Computed values

When the (110) surface of sinoite (disilicon dinitride oxide) (4.7 Å thin film) is calculated with LDA, the computed band gap is 3.35 eV.
When a (001)-cut slab of cobalt metal (about 10 Å thick, with iridium in place of the outermost cobalt) is calculated with rVV10, the computed band gap is 0.00 eV.